formula	space group	case	theory	lattice thermal conductivity along the a axis within a single 100 nm grain [W m-1 K-1]	lattice thermal conductivity along the b axis within a single 100 nm grain [W m-1 K-1]	phonon thermal conductivity in the c direction inside one 100 nm grain [W m-1 K-1]
Ba₃Al₂P₄	Pnma	temperature: 600 K	r2SCAN+rVV10	0.65	1.0	0.67
CuIn₃Sb₂Te₂	P4̄m2	temperature: 300 K	r2SCAN+rVV10	3.7	3.7	2.3